[GGA-PBEsol] Y2Mn3CoSi4 (space group P-4m2, #115): bulk modulus B_0 = 148 GPa
[PET-OMat-S (machine-learned potential)] Mg2ScAl (space group I4/mmm, #139): bulk modulus B_0 = 53 GPa
[optB86b-vdW] LiLuPtGe (space group F-43m), on the lattice of LiLuNiGe: bulk modulus B_0 = 180 GPa
[rVV10] Ne (space group Fm-3m, #225): bulk modulus B_0 = 4 GPa; vs experimental value: Ne (solid, Fm-3m): bulk modulus 1 GPa (isothermal)
[GGA-PBEsol] Mg2Sc2O5 (space group P63/mmc, #194): bulk modulus B_0 = 147 GPa
[PET-OMat-S (machine-learned potential)] MnCo2Ni9 (space group P4/mmm, #123): bulk modulus B_0 = 184 GPa
[r2SCAN meta-GGA] Ag2FeCuP2O8 (space group P-4, #81), at the lattice parameters of Ag2FeCuAs2O8: bulk modulus B_0 = 47 GPa
[PET-OMat-S (machine-learned potential)] Co5AgCu (space group I4mm, #107): bulk modulus B_0 = 156 GPa